formula	space group	case	theory	remark	result
AlBaF₆Li	P2₁/c	hole carriers	r2SCAN + spin-orbit coupling	The holes are so heavy that they may hop rather than move in bands, which the calculation assumes	Seebeck coefficient at 900 K (doping 1e+18 per cm³) 934 μV/K; Seebeck coefficient at 900 K (doping 1e+19 per cm³) 736 μV/K; Seebeck coefficient at 900 K (doping 1e+20 per cm³) 537 μV/K; Seebeck coefficient at 900 K (doping 1e+21 per cm³) 339 μV/K
CaAlGeF	P4/nmm	at 300 K	r2SCAN	-	median speed (heat carriers along the best direction) 1.9 km/s; median lifetime (heat carriers along the best direction) 3.6 ps